{"formula": "pristine monoclinic HfO2(-111)", "case": "I atom (bonded to 2 Hf of the surface) of reacted SiI4 (split into I3Si (on Hf and O) and I (on Hf)), adsorbate coverage of 0.76 per nm²", "xc": "HSE06 ΔSCF on r2SCAN+rVV10 geometries", "remark": "its lab check passed, but had no case like this; other products may be lower", "core-level I 3d5/2 binding energy (from the vacuum level of the adsorbate-free surface, calibrated to one measured line) [eV]": 623.97}
{"formula": "α-cristobalite SiO2(101) with 4.9 single silanols per nm²", "case": "band of the C-C stretch of CH bonded to two C and Hf (mixed with the bend of CH bonded to two C and Hf; C-C stretch of CH3 bonded to C; the 3rd highest in wavenumber of 3 such; 2 modes per cell) at the reacting site after the step O-H* + Hf(MeCp)2Me(OMe) → O-Hf(MeCp)2Me* + MeOH, 1.6 nm² cell", "xc": "r2SCAN+rVV10", "remark": "such values missed their lab check in r2SCAN+rVV10; the product may have lower forms", "harmonic wavenumber (intensity-weighted mean) [cm-1]": 1270, "harmonic wavenumber with D in place of H [cm-1]": 1222}